DFT results

gallium arsenide (GaAs), sulfur incorporated on the arsenic sublattice adjacent to a missing arsenic atom (S_As–v_As) by DFT-HSE06 (remark: S_As–v_As can rearrange into a lower defect; v_As can rearrange into a lower defect) => pair binding energy (isolated defects minus complex) for (S_As-v_As)[2+] from S_As[+] + v_As[+] -0.07 eV